Simulation summary

Compound, Space group, Case, Theory, Remark, Result
Cs6AgAu2Br3, C2/m, 197Au Mössbauer spectrum, r2SCAN+rVV10, -, quadrupole splitting (Au) 0.10 mm/s; field gradient Vzz (Au) 0.99 ×10²¹ V/m²; field gradient's asymmetry (Au) 0.02
MnFeAl2, "P4/mmm, tetragonal", -, r2SCAN + SOC, -, "orbital moments (spins along c, Mn) 0.020 μB; orbital moments (spins along c, Fe) 0.047 μB; orbital moments (spins along a, Mn) 0.015 μB; orbital moments (spins along a, Fe) 0.047 μB"
Pb(111) bonded to Mo2C(101) (ζ-Fe2N structure), -, -, r2SCAN+rVV10, -, work of separation 1.92 J/m²; work of adhesion (at most twice the metal's surface energy) 0.93 J/m²; contact angle 0 degrees
half-Heusler MnPtSn, -, -, PBE0, -, formation energy -0.63 eV per atom
Ca3Pt2Zn2P4, P-3m1, -, DFT-r2SCAN, -, daylight through a 10 nm film 58 %
rhombohedral perovskite LaAlO3, -, Mg dopant on an Al site next to a N dopant on an O site, DFT-HSE06, Mg_Al–N_O(+1) is lower with its parts further apart, net spin moment (charge +1) 1 μB
Sc2Co2Ni15, "R-3m, rhombohedral", -, r2SCAN + SOC, -, magnetic anisotropy constant -0.032 MJ/m³; magnetic anisotropy energy -0.0026 meV per magnetic atom
Sr4Au5Ge2, "P2/m, monoclinic", -, DFT-r2SCAN, -, field gradient's asymmetry (Ge) 0.20
ordered Ba0.5Sr0.5In0.5Ga0.5, "F-43m, cubic", -, DFT-r2SCAN, -, mean Bader charge (Ba) 1.10 e; mean Bader charge (Sr) 1.30 e; mean Bader charge (In) -1.24 e; mean Bader charge (Ga) -1.16 e
LaNbSi, "P4/nmm, tetragonal", -, DFT-r2SCAN, -, magnetic moment 0.00 μB per atom
Hf2FeNi, P4/mmm, -, r2SCAN + SOC, -, magnetic anisotropy constant -0.059 MJ/m³; magnetic anisotropy energy -0.023 meV per magnetic atom
β-GeSe2, -, holes, DFT-HSE06, -, highest power factor over relaxation time (900 K) 11 ×10¹⁰ W/(m K² s)
Zr2Pt2Au, "P4/mbm, tetragonal", 197Au Mössbauer spectrum, DFT-r2SCAN, -, quadrupole splitting (Au) 2.47 mm/s; field gradient Vzz (Au) 23.3 ×10²¹ V/m²; field gradient's asymmetry (Au) 0.00
Ta2FePtSn2, I-42d, -, GW (G0W0 from r2SCAN), -, calculated least direct gap 1.17 eV; calculated band gap with spin-orbit coupling 0.93 eV; calculated least direct gap with spin-orbit coupling 1.13 eV
RbK6O2, "P-1, triclinic", -, r2SCAN+rVV10, -, volume 52.7 Å³ per atom
Sn2(SO4)3, "P-1, triclinic", -, r2SCAN shifted to the HSE06 gap, -, onset of direct absorption at 10 per μm 6.14 eV